Simulation summary

Nb3C2N in Immm; DFT-PBEsol; E_f -0.85 eV/atom
Pt2Ni3CuAl6 in Amm2; DFT (LDA) (remark: doubtful: it includes the strain energy of another functional's geometry); E_f -0.73 eV/atom
GaTlF6 in R-3; DFT-PBEsol; E_f -2.21 eV/atom
CrNi2S4 in P-1; DFT-PBEsol (remark: not the ground state); E_f -0.54 eV/atom
Co5Ru4 in I4/mmm; DFT-PBEsol; E_f 0.14 eV/atom
V5CdC2 in Immm; r²SCAN+rVV10 (remark: doubtful: it includes the strain energy of another functional's geometry); E_f -0.30 eV/atom
HfZrSnSe6 in R-3; r²SCAN+D3(BJ); E_f -1.16 eV/atom
CsAuZnSe2 in Cmme; DFT-PBEsol; E_f -0.72 eV/atom
WTiTe4 in Cm; DFT (LDA) (remark: doubtful: it includes the strain energy of another functional's geometry); E_f -0.28 eV/atom
CrTa2CN2 in I4/mmm; DFT-r2SCAN (remark: doubtful); E_f -0.80 eV/atom
TiGa12 in Im-3; PET-OMat-S (machine-learned potential); E_f -0.08 eV/atom
Ga2B3N3P2 in I-4m2; DFT-r2SCAN; E_f -0.21 eV/atom
Cs3Rb2AuSbAs in R3m; DFT-PBEsol; E_f -0.44 eV/atom
NbTaCo3Ir in R3m; DFT-HSE06 (remark: doubtful); E_f -0.29 eV/atom
Pb2CdS2Se in C2; DFT (LDA) (remark: doubtful: it includes the strain energy of another functional's geometry); E_f -0.53 eV/atom
CrCo3 in I4/mmm; PET-OMat-S (machine-learned potential); E_f 0.05 eV/atom